Relaxed structures from a DFT study of the reaction C-C + HBr → C-Br + H-C of one molecule with one C-C bond in hydrogenated amorphous carbon (a-C:H) with 36% H (modelled as C96H54)

They can include metastable forms, forms that only their symmetry keeps from distorting, and reference structures, such as a clean host or a free molecule. Many lattices were held, and may come from another functional. Learned potentials proposed many of the starting structures, and made any amorphous part.

A cell of the film with the gas or its products, at a minimum along the reaction's path (1 Br, 96 C and 55 H atoms), relaxed in r2SCAN+rVV10:
152
Lattice="10.3163 0.1272 0.0438 0.1271 10.4999 -0.0639 0.0438 -0.0637 10.2282" pbc="T T T"
C 4.432 6.688 -0.001
C 3.752 0.35 0.121
C 6.363 8.564 0.09
C 8.231 10.075 0.146
C 4.986 4.125 0.221
C 9.699 10.412 0.259
H 9.65 0.988 0.452
H 6.377 1.663 0.538
H 3.835 7.433 0.536
C 0.959 8.423 0.801
H 8.845 2.968 0.929
C 4.428 5.425 0.949
C 2.266 9.213 0.907
C 4.723 0.401 1.05
H 3.786 2.594 0.961
C 8.798 6.792 1.07
C 7.774 5.617 1.23
C 5.597 1.641 1.297
C 4.773 2.957 1.266
C 2.946 5.233 1.326
C 6.515 6.48 1.431
H 0.277 1.739 1.534
C 10.155 6.354 1.461
C 0.946 7.005 1.46
C 10.208 9.602 1.493
H 7.251 3.046 1.636
C 6.475 9.045 1.567
C 7.771 9.978 1.603
H 0.263 4.126 1.701
C 5.136 9.709 1.827
C 8.31 3.122 1.871
C 5.308 5.869 2.051
C 2.162 6.413 2.114
C 10.018 5.07 2.224
C 8.408 7.696 2.22
C 8.895 9.1 2.183
H 2.309 3.311 2.336
C 8.466 4.616 2.316
H 2.871 7.216 2.304
C 6.894 7.726 2.264
C 2.721 9.566 2.259
H 4.792 6.753 2.411
C 3.028 4.13 2.466
C 4.122 9.18 2.528
C 7.572 0.723 2.632
C 6.239 1.396 2.627
C 10.24 1.516 2.553
C 0.449 10.404 2.648
C 4.439 3.567 2.65
C 8.699 1.901 2.795
H 8.775 7.224 3.132
C 1.851 10.119 3.109
H 0.493 1.972 3.232
C 5.249 4.859 3.227
H 4.319 8.351 3.204
H 8.951 9.336 3.24
H 6.52 7.646 3.295
C 0.327 5.243 3.548
C 1.741 5.84 3.513
H 7.649 0.22 3.599
H 10.202 10.254 3.592
C 5.573 1.659 3.769
C 4.411 2.543 3.764
C 7.979 4.728 3.803
C 2.817 4.833 3.827
H 4.039 6.572 3.877
H 10.027 6.181 3.992
H 8.17 5.753 4.099
H 6.395 3.405 4.224
C 6.46 4.482 4.19
C 4.178 5.527 4.158
H 1.756 6.669 4.223
C 8.645 2.272 4.322
C 0.107 4.047 4.391
H 3.174 0.108 4.639
C 8.955 3.79 4.629
C 2.255 10.289 4.56
H 9.476 1.701 4.766
C 3.533 2.667 4.78
C 2.53 3.785 4.891
H 6.303 0.134 5.037
C 1.102 3.359 4.952
H 1.54 0.576 5.112
C 6.189 1.219 5.075
H 4.141 8.412 5.241
H 8.922 8.746 5.225
C 7.474 1.974 5.299
H 9.146 6.577 5.427
C 2.129 9.021 5.36
H 7.317 9.436 5.516
H 3.56 1.994 5.634
H 0.901 2.498 5.586
C 5.961 4.95 5.623
C 4.747 5.541 5.552
C 3.154 8.187 5.65
H 1.14 8.786 5.761
H 5.529 1.434 5.922
H 2.73 4.23 5.884
C 8.12 8.849 5.964
C 8.7 3.84 6.144
C 8.28 6.433 6.063
C 7.643 2.767 6.358
C 7.615 7.519 6.428
H 1.083 5.414 6.595
C 3.105 7.105 6.621
H 9.62 3.554 6.668
C 4.022 6.083 6.699
C 8.155 5.151 6.789
C 6.629 4.756 7.005
C 0.954 6.19 7.345
H 5.72 8.042 7.325
C 8.57 9.462 7.286
H 8.644 10.555 7.268
C 6.801 3.297 7.398
H 9.552 9.062 7.548
C 1.969 7.129 7.571
C 6.725 7.739 7.65
H 3.979 4.312 7.874
C 4.312 5.358 8.016
C 8.914 5.487 8.095
C 10.094 6.427 8.105
H 2.373 10.077 8.087
H 3.748 9.001 8.236
Br 1.494 2.253 8.279
C 5.89 5.325 8.272
C 7.469 8.985 8.252
H 6.743 9.809 8.296
H 9.322 4.542 8.482
C 1.848 8.078 8.612
C 6.636 3.068 8.703
C 6.591 6.591 8.723
C 2.774 9.24 8.692
C 7.962 6.091 9.137
H 6.948 2.132 9.155
C 10.004 7.346 9.167
C 3.651 5.861 9.272
C 6.272 4.301 9.509
C 0.792 7.965 9.541
H 2.39 4.113 9.59
H 10.316 10.149 9.58
H 3.645 1.12 9.653
H 4.308 3.76 9.692
C 7.816 8.679 9.704
H 5.74 9.174 9.778
H 7.621 0.295 9.879
H 1.555 5.597 9.88
C 8.677 7.297 9.86
H 8.398 4.157 9.955
C 2.525 5.115 10.03
C 7.64 4.922 10.087
C 5.972 7.049 10.144
C 2.978 9.692 10.091

A cell of the film after the reaction (1 Br, 96 C and 55 H atoms), relaxed in r2SCAN+rVV10:
152
Lattice="10.3163 0.1272 0.0438 0.1271 10.4999 -0.0639 0.0438 -0.0637 10.2282" pbc="T T T"
C 4.398 6.552 -0.017
C 6.331 8.481 0.11
C 3.758 0.318 0.15
Br 1.835 3.6 0.217
C 4.965 4.034 0.204
C 8.189 10.011 0.177
C 9.653 10.36 0.276
H 9.584 0.932 0.511
H 3.805 7.335 0.46
H 6.393 1.602 0.61
C 0.958 8.354 0.729
H 8.826 2.913 0.946
C 4.354 5.291 0.877
C 2.257 9.14 0.857
C 4.724 0.347 1.09
H 3.809 2.545 1.083
C 8.777 6.721 1.066
C 7.759 5.54 1.218
C 4.803 2.907 1.339
C 5.604 1.58 1.363
C 10.132 6.27 1.438
C 6.479 6.386 1.4
C 0.945 6.886 1.36
H 0.254 1.693 1.539
C 2.933 4.973 1.478
C 10.194 9.529 1.481
C 6.454 8.96 1.589
C 7.752 9.894 1.637
H 7.24 2.991 1.664
H 0.229 4.067 1.796
C 5.123 9.633 1.84
C 8.3 3.062 1.894
C 5.261 5.761 2.012
C 2.129 6.229 2.044
H 2.912 6.985 2.132
C 8.386 7.606 2.227
C 8.885 9.011 2.195
C 2.705 9.475 2.211
C 8.455 4.561 2.333
C 9.989 5.027 2.27
H 4.744 6.657 2.333
C 6.863 7.626 2.269
C 4.093 9.077 2.492
C 10.225 1.453 2.551
H 2.383 3.23 2.63
C 0.446 10.343 2.619
C 7.57 0.641 2.675
C 6.24 1.316 2.693
C 3.1 4.054 2.667
C 8.697 1.837 2.812
C 4.502 3.523 2.757
C 1.863 10.094 3.037
H 8.757 7.131 3.135
H 4.272 8.219 3.132
H 0.494 1.903 3.226
C 5.275 4.835 3.247
H 6.492 7.528 3.3
H 8.969 9.241 3.252
C 1.749 5.807 3.508
H 7.678 0.141 3.64
C 0.336 5.21 3.586
H 10.232 10.176 3.579
C 7.998 4.679 3.816
H 4.072 6.59 3.825
C 5.603 1.596 3.851
C 4.48 2.522 3.882
C 2.869 4.852 3.935
H 8.208 5.7 4.105
H 10.05 6.14 4.067
H 1.761 6.716 4.115
C 6.486 4.463 4.211
C 4.233 5.566 4.163
C 8.677 2.213 4.338
H 6.41 3.387 4.263
C 0.149 4.007 4.424
H 3.233 0.183 4.482
C 2.318 10.355 4.451
C 8.993 3.735 4.636
H 9.513 1.637 4.765
C 3.614 2.696 4.91
H 1.601 0.659 4.97
C 1.158 3.371 5.035
C 2.593 3.822 5.023
H 6.36 0.073 5.104
C 6.242 1.155 5.14
H 4.211 8.467 5.157
C 7.521 1.923 5.325
H 8.942 8.72 5.273
C 2.203 9.109 5.266
H 9.109 6.584 5.387
C 4.822 5.641 5.519
H 7.313 9.373 5.483
C 5.995 4.964 5.618
C 3.216 8.258 5.554
H 0.949 2.494 5.65
H 1.21 8.875 5.654
H 3.646 2.017 5.761
H 5.603 1.371 6.001
H 2.773 4.292 6.007
C 8.26 6.411 6.034
C 8.11 8.82 5.98
C 8.73 3.809 6.145
H 0.895 5.742 6.296
C 7.68 2.737 6.365
C 7.61 7.49 6.44
C 3.104 7.186 6.529
C 4.078 6.181 6.638
H 9.649 3.544 6.678
C 8.175 5.126 6.768
C 6.674 4.731 6.988
C 0.785 6.485 7.083
H 8.374 0.072 7.323
H 5.712 7.978 7.335
C 8.506 9.477 7.3
C 6.823 3.268 7.383
C 1.845 7.34 7.364
H 9.511 9.151 7.571
H 4.125 4.354 7.713
C 6.722 7.699 7.665
C 4.448 5.399 7.89
C 10.008 6.57 7.986
H 2.544 10.152 8.027
C 8.927 5.519 8.057
H 2.073 5.012 8.245
C 5.937 5.3 8.219
H 3.752 8.917 8.255
C 7.43 8.952 8.274
H 6.683 9.755 8.342
H 9.424 4.622 8.459
C 1.74 8.231 8.467
C 6.622 3.023 8.679
C 6.607 6.543 8.728
C 2.786 9.273 8.653
C 2.442 5.647 9.035
C 3.723 5.96 9.023
H 6.888 2.07 9.129
C 7.973 6.052 9.133
C 9.963 7.375 9.119
C 0.743 8.036 9.44
C 6.259 4.248 9.484
H 10.256 10.119 9.584
H 3.699 1.112 9.704
H 4.28 3.642 9.682
H 1.714 5.99 9.741
C 7.782 8.622 9.724
H 5.693 9.078 9.802
H 7.563 0.234 9.93
H 8.405 4.094 9.913
C 8.669 7.25 9.87
C 7.644 4.856 10.062
C 2.973 9.673 10.07
C 5.951 6.952 10.167

A cell of the film with the gas or its products, at a minimum along the reaction's path (1 Br, 96 C and 55 H atoms), relaxed in r2SCAN+rVV10:
152
Lattice="10.3163 0.1272 0.0438 0.1271 10.4999 -0.0639 0.0438 -0.0637 10.2282" pbc="T T T"
C 3.793 0.338 0.124
C 4.47 6.625 0.065
C 6.377 8.537 0.124
C 8.237 10.061 0.169
C 5.034 4.126 0.285
C 9.704 10.402 0.272
H 9.642 0.977 0.485
H 3.897 7.428 0.533
H 6.408 1.652 0.576
C 0.985 8.407 0.78
H 8.832 2.95 0.944
C 2.285 9.208 0.889
H 3.825 2.588 0.994
C 4.486 5.442 1.012
C 4.752 0.387 1.067
C 8.825 6.777 1.08
C 7.802 5.603 1.249
C 5.623 1.626 1.331
C 4.811 2.947 1.306
C 2.987 5.237 1.344
C 10.187 6.331 1.45
C 0.979 6.979 1.433
C 6.553 6.461 1.47
C 10.232 9.592 1.495
H 0.276 1.753 1.55
C 6.5 9.026 1.597
C 7.791 9.962 1.63
H 7.253 3.046 1.677
H 0.287 4.104 1.735
C 5.158 9.693 1.846
C 8.315 3.112 1.896
C 5.352 5.859 2.115
C 2.186 6.405 2.121
C 10.04 5.057 2.239
C 8.446 7.682 2.233
C 8.926 9.087 2.196
C 2.74 9.561 2.241
C 8.485 4.606 2.332
H 2.888 7.213 2.31
C 6.934 7.71 2.295
H 2.333 3.3 2.353
C 3.051 4.122 2.483
H 4.855 6.753 2.477
C 4.133 9.166 2.53
C 10.248 1.513 2.566
C 0.472 10.402 2.641
C 7.592 0.706 2.664
C 6.257 1.375 2.661
C 4.462 3.557 2.684
C 8.709 1.893 2.818
H 8.823 7.211 3.142
C 1.878 10.132 3.086
H 0.508 1.964 3.244
H 4.313 8.331 3.201
C 5.272 4.847 3.269
H 6.574 7.633 3.331
H 8.991 9.32 3.254
C 1.758 5.837 3.523
H 7.679 0.201 3.629
C 0.345 5.241 3.564
H 10.239 10.243 3.591
C 5.592 1.649 3.802
C 4.431 2.537 3.796
C 7.99 4.722 3.821
C 2.833 4.827 3.841
H 4.047 6.561 3.885
H 10.041 6.177 4.007
H 8.179 5.749 4.111
C 6.468 4.472 4.228
C 4.19 5.521 4.177
H 1.776 6.668 4.233
C 8.66 2.268 4.345
H 6.41 3.395 4.269
C 0.118 4.048 4.412
C 2.292 10.313 4.529
H 3.211 0.13 4.601
C 8.965 3.791 4.645
H 9.492 1.696 4.785
C 3.553 2.666 4.81
C 2.548 3.785 4.915
C 1.116 3.363 4.975
H 6.326 0.128 5.068
H 1.574 0.605 5.069
C 6.21 1.212 5.107
H 4.175 8.435 5.234
H 8.884 8.754 5.238
C 7.492 1.97 5.327
C 2.159 9.047 5.325
H 9.117 6.592 5.432
H 0.899 2.472 5.564
C 4.749 5.552 5.569
C 3.18 8.213 5.627
H 7.279 9.432 5.554
H 3.591 1.987 5.66
C 5.958 4.949 5.654
H 1.165 8.804 5.707
H 2.759 4.264 5.892
H 5.554 1.426 5.956
C 8.092 8.851 5.988
C 8.258 6.439 6.075
C 8.696 3.853 6.156
C 7.654 2.771 6.382
H 1.027 5.515 6.492
C 7.595 7.519 6.454
C 3.095 7.13 6.592
H 9.618 3.585 6.677
C 4.006 6.101 6.702
C 8.144 5.158 6.803
C 6.622 4.756 7.031
C 0.918 6.253 7.285
C 8.555 9.462 7.306
H 8.617 10.556 7.289
C 6.807 3.298 7.422
H 5.709 8.034 7.369
C 1.923 7.19 7.502
H 9.541 9.063 7.555
C 6.718 7.733 7.686
H 4.018 4.315 7.848
H 1.342 3.203 7.851
C 4.278 5.379 8.01
H 2.58 10.025 8.002
C 8.911 5.496 8.098
C 10.08 6.447 8.096
C 5.873 5.325 8.294
H 3.822 8.849 8.323
C 7.464 8.978 8.283
H 6.738 9.8 8.338
Br 0.919 2.014 8.524
H 9.313 4.55 8.487
C 1.826 8.111 8.565
C 6.647 3.065 8.728
C 2.842 9.199 8.686
C 6.593 6.579 8.754
H 6.961 2.126 9.175
C 7.97 6.084 9.153
C 10.008 7.34 9.165
C 3.61 5.822 9.302
C 6.283 4.294 9.541
C 0.799 7.978 9.512
H 1.942 4.46 9.598
H 10.307 10.124 9.587
H 3.734 1.115 9.657
C 7.824 8.664 9.731
H 4.335 3.793 9.77
H 5.744 9.137 9.814
H 7.62 0.281 9.908
C 8.691 7.285 9.876
H 8.421 4.151 9.962
C 2.679 5.128 10.035
C 7.66 4.913 10.102
C 3.006 9.688 10.078
C 5.993 7.018 10.187

A cell of the film with the gas or its products, at a minimum along the reaction's path (1 Br, 96 C and 55 H atoms), relaxed in r2SCAN+rVV10:
152
Lattice="10.3163 0.1272 0.0438 0.1271 10.4999 -0.0639 0.0438 -0.0637 10.2282" pbc="T T T"
C 4.464 6.626 0.048
C 3.8 0.346 0.099
C 6.369 8.539 0.111
C 8.225 10.064 0.159
C 5.031 4.128 0.269
C 9.691 10.401 0.257
H 9.634 0.978 0.456
H 3.89 7.428 0.518
H 6.407 1.658 0.565
C 0.98 8.415 0.761
H 8.819 2.955 0.928
C 2.274 9.228 0.87
H 3.822 2.592 0.98
C 4.481 5.444 0.996
C 4.751 0.393 1.052
C 8.82 6.784 1.065
C 7.799 5.608 1.235
C 5.621 1.63 1.318
C 4.808 2.951 1.293
C 2.982 5.238 1.326
C 10.183 6.339 1.434
C 0.976 6.986 1.417
H 0.261 1.761 1.529
C 6.547 6.464 1.455
C 10.222 9.597 1.48
C 6.491 9.029 1.585
C 7.783 9.965 1.619
H 7.243 3.055 1.67
H 0.284 4.112 1.716
C 5.15 9.698 1.831
C 8.307 3.119 1.883
C 5.347 5.862 2.099
C 2.183 6.408 2.102
C 10.037 5.064 2.222
C 8.44 7.685 2.22
C 8.918 9.09 2.185
C 2.729 9.578 2.222
H 2.33 3.303 2.341
C 8.482 4.613 2.317
H 2.887 7.214 2.291
C 6.927 7.713 2.281
C 10.239 1.521 2.548
C 3.048 4.125 2.468
H 4.849 6.755 2.462
C 4.12 9.174 2.51
C 6.252 1.378 2.65
C 0.462 10.411 2.625
C 7.586 0.71 2.652
C 4.459 3.561 2.67
C 8.703 1.9 2.803
H 8.816 7.213 3.128
C 1.867 10.14 3.071
H 0.502 1.975 3.222
H 4.294 8.337 3.181
H 8.985 9.322 3.243
C 5.269 4.851 3.253
H 6.567 7.634 3.317
C 0.342 5.246 3.547
C 1.755 5.842 3.506
H 7.675 0.207 3.618
H 10.227 10.255 3.575
C 5.587 1.654 3.79
C 4.427 2.541 3.783
C 7.988 4.727 3.807
C 2.83 4.832 3.826
H 4.047 6.565 3.872
H 10.039 6.181 3.992
H 8.177 5.754 4.099
C 6.467 4.475 4.213
C 4.188 5.524 4.163
H 1.772 6.673 4.215
C 8.657 2.274 4.331
H 6.409 3.399 4.252
C 0.117 4.052 4.394
C 2.282 10.315 4.514
H 3.2 0.133 4.586
C 8.965 3.795 4.631
H 9.489 1.7 4.769
C 3.548 2.672 4.797
C 2.544 3.791 4.9
C 1.114 3.368 4.957
H 6.323 0.137 5.06
H 1.565 0.605 5.058
C 6.207 1.22 5.096
H 4.167 8.433 5.213
H 8.878 8.76 5.225
C 7.491 1.977 5.314
C 2.152 9.046 5.309
H 9.116 6.596 5.419
H 7.27 9.432 5.54
H 3.584 1.994 5.648
H 0.9 2.481 5.553
C 5.957 4.95 5.639
C 4.748 5.553 5.554
C 3.173 8.211 5.607
H 1.159 8.805 5.695
H 5.552 1.437 5.945
H 2.747 4.263 5.881
C 8.085 8.855 5.975
C 8.699 3.856 6.144
C 8.257 6.443 6.062
C 7.657 2.774 6.37
C 7.592 7.522 6.441
H 1.023 5.509 6.487
C 3.091 7.129 6.574
H 9.627 3.597 6.664
C 4.004 6.102 6.687
C 8.144 5.162 6.79
C 6.621 4.759 7.017
H 8.479 0.063 7.339
C 0.911 6.258 7.268
C 8.545 9.469 7.293
C 6.808 3.302 7.41
H 5.705 8.034 7.352
C 1.919 7.189 7.485
H 9.533 9.073 7.542
C 6.713 7.735 7.671
H 4.011 4.317 7.83
H 2.673 9.969 7.94
C 4.275 5.379 7.994
C 8.909 5.501 8.085
C 10.076 6.455 8.08
C 5.87 5.327 8.279
C 7.456 8.982 8.27
H 6.727 9.803 8.324
Br 1.041 2.01 8.367
H 3.855 8.771 8.372
H 9.319 4.558 8.474
C 1.828 8.108 8.551
C 6.648 3.069 8.716
C 6.589 6.582 8.74
C 2.872 9.169 8.674
C 7.966 6.089 9.139
C 10.003 7.349 9.148
H 6.967 2.132 9.163
C 3.605 5.821 9.285
H 1.428 1.062 9.376
C 6.282 4.297 9.527
C 0.797 7.985 9.495
H 3.778 1.117 9.619
H 1.952 4.444 9.567
H 10.281 10.112 9.568
C 7.816 8.668 9.717
H 4.333 3.795 9.753
H 5.736 9.139 9.8
H 7.608 0.284 9.898
H 8.42 4.157 9.947
C 8.686 7.292 9.861
C 2.675 5.122 10.015
C 7.657 4.918 10.088
C 3 9.704 10.054
C 5.987 7.02 10.173

A cell of the film with the gas or its products, at a minimum along the reaction's path (1 Br, 96 C and 55 H atoms), relaxed in r2SCAN+rVV10:
152
Lattice="10.3163 0.1272 0.0438 0.1271 10.4999 -0.0639 0.0438 -0.0637 10.2282" pbc="T T T"
C 3.747 0.329 0.136
C 6.333 8.493 0.089
C 4.93 4.061 0.224
C 8.204 10.013 0.157
C 9.672 10.355 0.26
H 3.752 7.354 0.403
H 9.609 0.93 0.475
H 6.359 1.645 0.588
H 2.322 4.589 0.785
C 0.969 8.36 0.761
H 8.804 2.901 0.925
C 4.353 5.344 0.925
C 2.264 9.161 0.873
C 4.719 0.36 1.067
H 3.752 2.563 1.079
C 8.798 6.724 1.066
C 7.773 5.547 1.216
C 5.578 1.602 1.347
C 4.753 2.921 1.336
C 10.164 6.281 1.444
C 6.492 6.403 1.397
C 0.967 6.918 1.425
H 0.259 1.699 1.524
C 2.942 5.078 1.529
C 10.203 9.539 1.481
C 6.461 8.975 1.567
C 7.758 9.907 1.614
H 7.233 3.003 1.674
H 0.278 4.055 1.72
C 5.129 9.65 1.823
C 8.298 3.063 1.883
C 5.28 5.796 2.018
C 2.167 6.32 2.148
C 10.034 5.005 2.232
C 6.879 7.645 2.25
C 8.399 7.621 2.216
C 8.891 9.028 2.183
C 2.717 9.505 2.224
C 8.477 4.554 2.317
H 2.89 7.119 2.29
H 4.776 6.693 2.362
C 10.231 1.465 2.542
C 4.108 9.112 2.503
C 7.564 0.654 2.649
H 2.357 3.266 2.565
C 0.45 10.354 2.622
C 6.231 1.333 2.67
C 3.082 4.085 2.666
C 8.695 1.842 2.799
C 4.479 3.534 2.753
H 8.764 7.152 3.131
C 1.861 10.095 3.06
H 0.491 1.919 3.219
C 5.273 4.841 3.242
H 4.296 8.272 3.165
H 8.962 9.261 3.24
H 6.504 7.551 3.28
H 7.66 0.15 3.613
C 0.35 5.18 3.568
C 1.749 5.812 3.571
H 10.22 10.197 3.575
C 5.598 1.604 3.832
C 8.012 4.675 3.804
H 4.062 6.58 3.846
C 4.469 2.524 3.871
C 2.861 4.837 3.959
H 10.028 6.099 4.012
H 8.219 5.696 4.095
H 6.414 3.384 4.244
C 6.492 4.46 4.199
C 4.229 5.554 4.175
H 1.719 6.67 4.247
C 8.67 2.209 4.329
C 0.15 3.987 4.416
H 3.213 0.159 4.534
C 2.302 10.32 4.488
C 8.992 3.727 4.632
H 9.505 1.63 4.755
C 3.605 2.678 4.902
H 1.576 0.611 5.021
C 1.154 3.351 5.035
C 2.588 3.8 5.028
H 6.357 0.069 5.069
C 6.236 1.15 5.119
H 4.217 8.451 5.207
C 7.512 1.918 5.317
H 8.953 8.706 5.251
C 2.197 9.061 5.292
H 9.139 6.56 5.397
C 4.826 5.614 5.53
H 7.336 9.379 5.49
C 6.004 4.949 5.618
C 3.221 8.228 5.594
H 3.643 1.994 5.75
H 0.938 2.482 5.658
H 1.204 8.808 5.669
H 5.592 1.354 5.98
H 2.763 4.248 6.02
C 8.281 6.398 6.036
C 8.132 8.809 5.968
C 8.729 3.798 6.143
C 7.676 2.726 6.364
H 0.941 5.652 6.354
C 7.624 7.479 6.426
C 3.119 7.144 6.563
H 9.648 3.532 6.674
C 4.074 6.132 6.658
C 8.178 5.116 6.771
C 6.676 4.721 6.992
C 0.839 6.386 7.149
H 5.726 7.985 7.314
C 8.547 9.444 7.292
H 8.574 10.54 7.262
C 6.823 3.259 7.39
C 1.883 7.262 7.417
C 6.731 7.693 7.647
H 9.541 9.084 7.562
H 4.17 4.274 7.678
C 4.435 5.322 7.898
C 10.037 6.51 8.021
H 2.497 10.097 8.027
C 8.922 5.497 8.066
C 5.931 5.287 8.229
H 3.766 8.928 8.261
C 7.454 8.94 8.258
H 6.718 9.754 8.312
Br 1.79 3.687 8.474
H 9.385 4.586 8.469
C 1.782 8.155 8.514
C 6.607 3.017 8.687
C 6.597 6.543 8.718
C 2.79 9.243 8.665
C 3.666 5.81 9.039
H 6.864 2.061 9.134
C 7.965 6.05 9.132
C 9.985 7.336 9.14
C 2.425 5.361 9.203
C 6.245 4.248 9.495
C 0.774 7.98 9.479
H 10.278 10.094 9.573
H 3.672 1.125 9.694
H 4.245 3.675 9.704
C 7.794 8.619 9.711
H 1.656 5.754 9.841
H 5.71 9.103 9.777
H 7.584 0.236 9.902
H 8.391 4.091 9.912
C 8.675 7.243 9.867
C 7.637 4.859 10.066
C 5.936 6.967 10.138
C 2.971 9.676 10.072
C 4.4 6.495 10.191

A cell of the film after the reaction (1 Br, 96 C and 55 H atoms), relaxed in r2SCAN+rVV10:
152
Lattice="10.3163 0.1272 0.0438 0.1271 10.4999 -0.0639 0.0438 -0.0637 10.2282" pbc="T T T"
C 6.311 8.495 0.092
C 3.742 0.332 0.157
C 8.195 10.016 0.172
C 4.937 4.043 0.252
H 3.664 7.27 0.32
C 9.667 10.346 0.264
H 9.62 0.921 0.466
H 6.355 1.649 0.608
H 2.285 4.717 0.809
C 0.973 8.356 0.784
H 8.793 2.912 0.935
C 4.341 5.326 0.937
C 2.262 9.163 0.898
C 4.714 0.363 1.087
H 3.75 2.565 1.099
C 8.802 6.728 1.074
C 7.774 5.554 1.216
C 5.574 1.603 1.369
C 4.753 2.918 1.361
C 6.485 6.405 1.385
H 0.242 1.705 1.526
C 10.169 6.29 1.468
C 0.97 6.927 1.452
C 10.196 9.539 1.49
C 2.936 5.119 1.558
C 6.448 8.975 1.573
C 7.749 9.91 1.628
H 7.226 3.019 1.689
H 0.28 4.075 1.777
C 5.122 9.653 1.84
C 8.292 3.075 1.896
C 5.276 5.8 2.007
C 2.173 6.356 2.187
C 6.869 7.644 2.244
C 8.389 7.622 2.221
C 8.882 9.028 2.195
C 2.709 9.519 2.249
C 8.475 4.567 2.329
C 10.03 5.026 2.268
H 4.769 6.702 2.336
H 2.879 7.168 2.334
C 10.218 1.473 2.545
C 4.101 9.124 2.528
H 2.336 3.284 2.566
C 0.436 10.363 2.627
C 7.558 0.659 2.665
C 6.225 1.336 2.69
C 3.065 4.1 2.674
C 8.687 1.852 2.809
C 4.467 3.545 2.766
H 8.747 7.152 3.139
C 1.846 10.114 3.072
H 0.484 1.93 3.217
C 5.267 4.855 3.238
H 4.29 8.281 3.186
H 6.49 7.541 3.273
H 8.957 9.258 3.253
H 7.661 0.156 3.629
C 0.345 5.206 3.602
C 1.747 5.833 3.603
H 10.205 10.207 3.58
C 5.592 1.616 3.85
C 8.007 4.688 3.811
H 4.043 6.595 3.807
C 4.464 2.541 3.889
C 2.858 4.853 3.975
H 8.215 5.709 4.104
H 10.027 6.123 4.056
C 6.487 4.476 4.198
C 4.228 5.582 4.16
C 8.668 2.221 4.339
H 6.406 3.4 4.253
H 1.722 6.683 4.29
C 0.15 4.005 4.439
C 2.265 10.363 4.501
H 3.176 0.203 4.556
C 8.99 3.74 4.641
H 9.502 1.64 4.764
C 3.607 2.697 4.926
H 1.531 0.66 5.011
C 2.59 3.82 5.05
H 6.35 0.082 5.09
C 6.232 1.165 5.136
C 1.152 3.372 5.064
H 4.172 8.513 5.189
C 7.509 1.934 5.327
H 8.995 8.735 5.28
C 2.157 9.116 5.323
H 9.153 6.589 5.401
C 4.848 5.687 5.498
H 7.383 9.425 5.505
C 6.007 4.991 5.604
C 3.187 8.284 5.599
H 0.939 2.502 5.686
H 1.172 8.871 5.726
H 3.647 2.01 5.77
H 5.592 1.371 5.999
H 2.779 4.285 6.033
C 8.291 6.428 6.035
C 8.165 8.841 5.989
C 8.723 3.819 6.147
C 7.665 2.752 6.367
H 0.959 5.64 6.376
C 7.642 7.511 6.431
C 4.112 6.223 6.625
C 3.121 7.194 6.557
H 9.636 3.547 6.687
C 8.178 5.145 6.766
C 6.677 4.758 6.982
C 0.865 6.363 7.182
H 5.74 8.015 7.314
C 8.571 9.462 7.322
H 8.609 10.557 7.301
C 6.811 3.294 7.385
C 1.906 7.251 7.444
H 4.313 4.348 7.5
C 6.744 7.72 7.65
H 9.558 9.088 7.6
H 2.513 4.428 7.8
C 4.46 5.39 7.82
C 10.055 6.499 8.04
H 2.493 10.07 8.048
C 8.916 5.513 8.065
C 5.937 5.333 8.222
H 3.785 8.928 8.294
C 7.463 8.959 8.271
H 6.731 9.776 8.322
H 9.352 4.59 8.459
C 1.815 8.117 8.552
C 6.597 3.047 8.681
C 6.603 6.568 8.719
C 2.801 9.227 8.693
C 2.576 4.799 8.81
C 3.605 5.654 9.02
H 6.85 2.086 9.123
C 7.967 6.066 9.135
C 9.998 7.331 9.158
Br 1.171 3.659 9.539
C 6.243 4.267 9.502
C 0.796 7.947 9.512
H 10.265 10.065 9.576
H 3.66 1.127 9.716
H 4.274 3.638 9.727
C 7.787 8.624 9.723
H 5.7 9.115 9.778
H 7.576 0.242 9.92
H 8.391 4.101 9.907
C 8.68 7.251 9.876
C 7.638 4.869 10.065
C 5.914 6.96 10.123
C 2.972 9.673 10.096
C 4.334 6.399 10.162
